Calculated properties

We ran PBEsol on Zn6MgS6Se (space group R3m) (-1% biaxial strain in the (0001) plane) and found that its direction-averaged hole mass m_h (harmonic mean) is 0.412 m0, its energy difference ΔE with respect to the unstrained lattice is 2.031 meV atom⁻¹ and its average in-plane normal stress (+ tensile, − compressive) is -1.481 GPa.

We ran PBEsol+D3 on CF5NS2 (space group P-1) (at 6 GPa) and found that its computed bandgap energy is 2.31 eV.

We ran PBEsol on GaAlSc3N5 (space group Imm2) and found that its direction-averaged hole mass m_h (harmonic mean) is 0.423 m0, its shear modulus (VRH average) is 141.0 GPa, its Hill-averaged Young's modulus is 347.6 GPa, its Poisson's ratio ν_H in the Hill approximation is 0.232 and its polycrystalline longitudinal sound velocity is 9.158 km s⁻¹.

We ran LDA on Ta2NiGe2 (space group C2/m) and found that its computed bandgap energy is 0.00 eV.

We ran PBEsol on CoAl5 (space group P4/mmm) and found that its lowest ω_opt(Γ) (< 0 if imaginary) is 76.11 cm⁻¹.

We ran HSE06 on In2TlCsICl3 (space group P1) (P1 order with 45% unlike pairs) and found that its heat of formation is -1.13 eV atom⁻¹.

When C4OS5 (space group Pc) is calculated with rVV10, the electron band mass is 1.62 m0.

When AgMoCl6 (space group R-3) is calculated with PBEsol+DMFT, the max. long-lived d moment (PM state) is 0.920 Bohr magnetons, the max. instantaneous d moment is 1.875 Bohr magnetons and the quasiparticle mass renormalisation is 1.623.